DFT results

Crystal; Symmetry; Functional; Remark; Result
CoTi2WN5; Cm; HSE06; the magnetic order is undecided; "maximum local magnetic moment 1.03 μ_B; net magnetization 0.00 T; energy by which FM order is favored over the best competing order -4 meV per magnetic atom"
W3Co2Al; P4/mmm; r2SCAN; the magnetic order is undecided; "maximum local magnetic moment 2.07 μ_B; net magnetization 0.26 T; absolute spin polarisation at the Fermi level 19 %; energy by which FM order is favored over the best competing order -31 meV per magnetic atom"
Cu8Cr4Ge3O16; P2/m; r2SCAN+U; -; "maximum local magnetic moment 2.41 μ_B; net magnetization 0.00 T; energy by which FM order is favored over the best competing order -24 meV per magnetic atom"
GdNbSiN4; Cc; r2SCAN+rVV10; -; "maximum local magnetic moment 6.89 μ_B; net magnetization 0.00 T; energy by which FM order is favored over the best competing order -1 meV per magnetic atom"
Mn2Pd; I4/mmm; r2SCAN; -; "maximum local magnetic moment 3.97 μ_B; net magnetization 0.00 T; absolute spin polarisation at the Fermi level 0.00 %; energy by which FM order is favored over the best competing order -269 meV per magnetic atom"
AcFeSiH; P4/nmm; r2SCAN; -; "maximum local magnetic moment 2.51 μ_B; net magnetization 0.00 T; absolute spin polarisation at the Fermi level 0.00 %; energy by which FM order is favored over the best competing order -119 meV per magnetic atom"
CuMn(CO3)2; P2/c; r2SCAN+U; -; "maximum local magnetic moment 4.27 μ_B; net magnetization 0.00 T; energy by which FM order is favored over the best competing order -11 meV per magnetic atom"
Fe3(PO4)(OH)6·3H2O; R3m; HSE06+D3; the magnetic order is undecided; "maximum local magnetic moment 4.06 μ_B; net magnetization 0.23 T; energy by which FM order is favored over the best competing order -79 meV per magnetic atom"